gas-phase ion-pair dissociation e⁻ + Nb(CF₃)Cl₄ → Nb(CF₃)Cl₃⁺ (rearranged) + Cl⁻ + e⁻ by B2GP-PLYP-D3(BJ)//ωB97X-D3(BJ) (remark: not checked against measurements) => thermodynamic threshold (T = 0 K) 7.71 eV
gas-phase ion-pair formation e⁻ + Pt(OH)(Me-amd) → Pt(OH)⁻ + Me-amd⁺ (rearranged) + e⁻, Me-amd: N,N'-dimethylacetamidinato by B2GP-PLYP-D3(BJ)//ωB97X-D3(BJ) (remark: not checked against measurements) => thermodynamic threshold (T = 0 K) 10.32 eV
gas-phase ion-pair formation e⁻ + ScCl2(NHtBu) → ScCl2⁻ + NHtBu⁺ (rearranged) + e⁻ by r2SCAN-D4//ωB97X-D3(BJ) (remark: not checked against measurements) => thermodynamic threshold (T = 0 K) 7.72 eV
gas-phase ion-pair formation e⁻ + Mg(NHMe)(NEtMe) → Mg(NHMe)⁻ + NEtMe⁺ (rearranged) + e⁻ by B2GP-PLYP-D3(BJ)//ωB97X-D3(BJ) (remark: not checked against measurements) => thermodynamic threshold (T = 0 K) 7.13 eV
the gas-phase dissociative ionization e⁻ + Mn(OH)(hfac) → Mn(OH) + hfac⁺ (rearranged) + 2 e⁻, hfac: hexafluoroacetylacetonato by r2SCAN-D4//ωB97X-D3(BJ) (remark: not checked against measurements) => thermodynamic threshold (T = 0 K) 14.65 eV
electron-impact dissociative attachment of ZrCl₄(AsH₃) gas forming ZrCl₃(AsH₃) and Cl⁻ by CCSD(T)//ωB97X-D3(BJ) (remark: not checked against measurements) => thermodynamic threshold (T = 0 K) 1.23 eV
gas-phase ion-pair formation e⁻ + Si(iBu)Cl3 → Si(iBu)Cl2⁺ + Cl⁻ + e⁻ by CCSD(T)//ωB97X-D3(BJ) (remark: not checked against measurements) => thermodynamic threshold (T = 0 K) 8.20 eV
gas-phase dissociative ionization e⁻ + SeMe(OtBu) → Se(OtBu)⁺ + CH3 + 2 e⁻ by CCSD(T)//ωB97X-D3(BJ) (remark: not checked against measurements) => thermodynamic threshold (T = 0 K) 10.76 eV